crystal & space group & case & theory & remark & result \\
\hline
ordered ScHf0.5Zr2.5N4 & No. 139 & - & r2SCAN & - & density 7.337 g/cm³; mean distance to the nearest neighbour 2.264 Å; lattice constant a 6.445 Å; lattice constant c 9.116 Å; mean distance from Zr to its 6 nearest neighbours 2.287 Å; mean distance from Hf to its 6 nearest neighbours 2.240 Å \\
Ga2Al2N3P & R3m & (11-20) surface, 6.5 Å film & PBEsol & - & electron affinity 3.9 eV \\
HfWSi & Pnma & Ti substituting for Hf, 1 in 8 & PBEsol & - & density of states within about 0.4 eV of the Fermi level 0.410 states/eV per atom \\
MgHg2S3 (100) surface & No. 36 & 18.4-Å-thick slab & r2SCAN & - & ionization potential 6.1 eV \\
ordered Ba0.5Sr0.5Bi2S6 & No. 12 & - & r2SCAN & - & formation energy -0.4 eV/atom \\
La5Rh2Ge & No. 69 & Sn substituting for Ge (SnGe), 1 in every 4 substituted & r2SCAN & - & substitution energy 0.0 eV \\
Lu2Si2O7 (010) surface & No. 14 & 10.6-Å-thick slab & r2SCAN & - & ionization potential 7.0 eV \\
Ag2MnCr2S6 (010) surface & No. 12 & 10.2-Å-thick slab & PBEsol+DMFT & - & calculated band gap 0.6 eV \\
inverse Heusler Mn2CoGe & No. 216 & - & LDA (VWN) & - & calculated band gap 0.0 eV \\
ordered ZnS0.75Se0.25 & No. 8 & I substituting for S (IS) (site 1 of 6), 1 in every 12 substituted & HSE06 & doubtful: the cell, or its vacuum, may be too small for this result & calculated widest gap near the Fermi level 2.014 eV \\
Hf2AlC MAX phase (10-10) surface & No. 194 & 8.4-Å-thick slab & r2SCAN & - & work function 3.9 eV \\
ordered Hf0.5Zr0.5SnS4 & No. 119 & - & r2SCAN & - & volume 24 Å³/atom \\
Cu2CrS4 & - & Fe substituting for Cu (FeCu) in a sheet, 1 in every 8 substituted & r2SCAN & doubtful & ionization potential 5.6 eV \\
cubic Nb3Sn & - & Ge substituting for Nb (GeNb), 1 in every 24 substituted & LDA & doubtful: it includes the strain energy of another functional's geometry & substitution energy 0.0 eV \\
Cs2LiFeCl6 & Fm-3m & - & PBEsol & not the ground state & magnetic moment 0.5 μB/atom \\
CsTlTe (11-20) surface & No. 156 & 9.9-Å-thick slab & HSE06 & - & surface energy 0.1 J/m2 \\